Simulation summary

| formula | space group | system | method | surface energy σ [J m⁻²] |
|---|---|---|---|---|
| Hf2TiCN2 | P3m1 | (11-20) surface, 7.9 Å film | r2SCAN | 3.2 |